crystal	space group	case	method	remark	substitution energy [eV]
ordered Sn$_{0.4375}$Ge$_{0.4375}$Si$_{0.125}$	P3m1	Ga$_\text{Ge}$ (site 3 of 7), 1 out of 21	DFT-PBEsol	-	0.08
GaAl4P4As	I-4	Si substituting for P, 1 in 16	DFT (r2SCAN)	-	2.82
RuPdGaAl	Pmmm	Hg substituting for Ga, 1 in 8	DFT-PBEsol	-	1.66
chalcopyrite AgInS$_2$	-	Al$_\text{In}$, 1 out of 8	hybrid DFT (HSE06)	doubtful: it includes the strain energy of another functional's geometry	-1.31
MgZrRuRh	P4mm	Cu$_\text{Mg}$, 1 out of 8	hybrid DFT (HSE06)	-	1.42
Al3NP2	Imm2	Zn substituting for Al (next to 2 N), 1 in 27	DFT (LDA)	doubtful: it includes the strain energy of another functional's geometry	1.41
BaPd$_3$Ga$_2$	P6/mmm	Al$_\text{Ga}$, 1 out of 12	PET-OMAD-S (machine-learned potential)	-	-0.10
MgSiO3 post-perovskite	Cmcm	Hf substituting for Mg, 1 in 12	DFT (r2SCAN)	doubtful: two programs disagree under PBEsol	4.13
WNi$_9$Sn$_2$	P4/mmm	Cd$_\text{Sn}$, 1 out of 8	r2SCAN+SOC	-	0.43
HfSnGe$_2$O$_8$	C2/m	N$_\text{O}$ (next to 1 Ge, 1 Hf and 1 Sn), 1 out of 24	MACE-MPA-0+D3(BJ) (machine-learned potential)	-	4.56
Zn$_2$SiO$_4$	I-42d	Se$_\text{Si}$, 1 out of 6	DFT-PBEsol	-	8.18
Sr2MgAg	P4/mmm	Sn substituting for Mg, 1 in 8	DFT-PBEsol	-	-1.49
V2Si2O7	Fd-3m	S substituting for O (next to 4 V), 1 in 28	DFT-PBEsol	-	4.67
MoSi2-type Cr$_2$Al	-	Be$_\text{Al}$, 1 out of 9	DFT (r2SCAN)	-	0.96
monoclinic Ag₂HgSnSSe₃	Cm, no. 8	Au_Hg, on 1 of 4 sublattice sites	DFT-PBEsol	-	0.87
Nb$_2$CSSe	P3m1	Si$_\text{C}$, 1 out of 7	PET-MAD-S 1.6 (machine-learned potential)	doubtful: it includes the strain energy of another functional's geometry	2.00